When Ga₇Te₁₀ in R32 is calculated with r2SCAN+rVV10, the bulk modulus is 25 GPa.

We ran r2SCAN+rVV10 on Cd₂SnSiAs₄ in I-4 and found that its bulk modulus is 64 GPa.

When Re₂FeB₆ in P6₃/mmc is calculated with r²SCAN, the bulk modulus is 321 GPa.

We ran r2SCAN+rVV10 on Cs₆GaBi₃ in P2₁/m and found that its bulk modulus is 13 GPa.

When LiFeAsO₄ in C222₁ is calculated with r2SCAN+U, the bulk modulus is 46 GPa.

When Mn₄O₃(SO₄) in P1 is calculated with r2SCAN+U, the bulk modulus is 35 GPa.

We ran r²SCAN on Ni₄Pd₁₃Sn₃ in Imma and found that its bulk modulus is 167 GPa.

We ran r²SCAN on Fe4Co3Al in P4/mbm and found that its bulk modulus is 184 GPa.

When Cu₁₅O₁₂(AsO₄)₂ in C2/m is calculated with r²SCAN, the bulk modulus is 152 GPa.

When Mn3Fe4Pd in Fmmm is calculated with r²SCAN, the bulk modulus is 135 GPa.

When ThMn2GaGe in I4mm is calculated with r²SCAN, the bulk modulus is 95 GPa.

We ran r²SCAN on YFe in Cmcm and found that its bulk modulus is 62 GPa.

We ran r²SCAN on Si₃B₁₀C in Cm and found that its bulk modulus is 184 GPa.

We ran r2SCAN+U on Cr₃W₂O₁₀ in P4₂nm and found that its bulk modulus is 239 GPa.

When YRhSb in P-62m is calculated with r²SCAN, the bulk modulus is 117 GPa.

We ran PBEsol on TiMoC₂ in P6₃/mmc and found that its bulk modulus is 324 GPa.